Simulation summary

| Crystal | Symmetry | Case | Functional | Result |
|---|---|---|---|---|
| chromium monotelluride (CrTe) | - | film with its surfaces parallel to the (101̄0) planes, thickness ≈ 10 Å | PBE | mean density of states in a window of roughly ±0.2 eV centred on EF 0.574 states/eV per atom; spin polarisation of the electronic states near the Fermi level 33.00 %; maximum site-projected spin moment 3.328 μB |
| PtNiSi2 | Pmn21 | (100) surface, 14.0 Å film | revPBE | mean density of states in a window of roughly ±0.2 eV centred on EF 0.350 states/eV per atom |
| (112̄0)-oriented ZrVC₂ surface | R3̄m | 4.7 Å thick film | PBEsol | mean density of states in a window of roughly ±0.2 eV centred on EF 0.523 states/eV per atom |
| (112̄0)-oriented Ru₂RhCo₂ surface | R3m | 5.2 Å thick film | PBEsol | mean density of states in a window of roughly ±0.2 eV centred on EF 1.548 states/eV per atom; spin polarisation of the electronic states near the Fermi level -8.85 %; maximum site-projected spin moment 1.708 μB |
| Mo | - | (001) film, about 8 Å thick, with Au for the outermost Mo | PBE | mean density of states in a window of roughly ±0.2 eV centred on EF 0.961 states/eV per atom |
| ZrTi₂N₃ | P3̄m1 | - | PBE | mean density of states in a window of roughly ±0.2 eV centred on EF 0.357 states/eV per atom |
| SrAu2As2 | P4/nmm | - | PBEsol | mean density of states in a window of roughly ±0.2 eV centred on EF 0.372 states/eV per atom |
| (110)-oriented Hf₂ZrTi₂N₅ surface | I4/mmm | 4.4 Å thick film | PBEsol | mean density of states in a window of roughly ±0.2 eV centred on EF 0.511 states/eV per atom |